First-principles data

AlN, calcium incorporated on the aluminum sublattice neighboring sulfur incorporated on the nitrogen sublattice, charge 0, atom: Al with 3 N at 1.85 to 1.87 Å and 1 S at 2.18 Å, 2.2 Å from the defect by PBEsol ΔSCF on r2SCAN geometries (remark: such values missed their lab check, which had only other elements) -> core-level Al 2p binding-energy shift (relative to the perfect crystal) 0.25 eV